First-principles data

HSE06 ΔSCF on r2SCAN+rVV10 geometries predicts that a C atom (in C2H6In; bonded to 3 H and In; one of 2 alike) of the adsorbed product of the step O-H* + InMe3 → O-InMe2* + CH4 on α-quartz SiO2(0001) with 9.7 geminal silanols per nm² (coverage 0.70 per nm²) (remark: its lab check passed, but had no case like this; the product may have lower forms) has a core-level C 1s binding energy (from the vacuum level of the adsorbate-free surface, calibrated to one measured line) of 289.45 eV.